Computed values

According to r2SCAN+rVV10, the etch step SF4(g) → F (on 1 Si) + SF3 (on 1 Si) (SF4 breaking its S-F bond) on clean Si(100)-p(2×2) surface with buckled dimers (cell area 1.18 nm²) has an outward dipole moment of the cell with the products adsorbed, relative to the unreacted surface of -0.24 e Å.